C (Fd-3m), La on C's site, charge -1 by r²SCAN → La–C interatomic distance (4 closest C neighbours) 2.05 angstrom, longitudinal force constant Φ_L(La–C) for the 4 C atoms nearest to La 22.1 eV/Å²